DFT results

| formula | symmetry | case | theory | remark | smallest-magnitude principal value of the ¹⁴N hyperfine tensor [MHz] | nitrogen-14 hyperfine interaction tensor eigenvalue with the middle absolute value [MHz] | largest-magnitude principal value of the ¹⁴N hyperfine tensor [MHz] | core-polarization correction to the ¹⁴N Fermi-contact hyperfine coupling [MHz] |
|---|---|---|---|---|---|---|---|---|
| wurtzite AlN | P63mc | Ge on Al's site next to Li on Al's site, charge +1, spin 1, about C1 symmetry, nucleus: N with 3 Al at 1.89 to 1.92 Å and 1 Li at 2.17 Å, with the most spin | HSE | the ground state is unsure | -7.84 | -8.14 | 45.4 | -17.5 |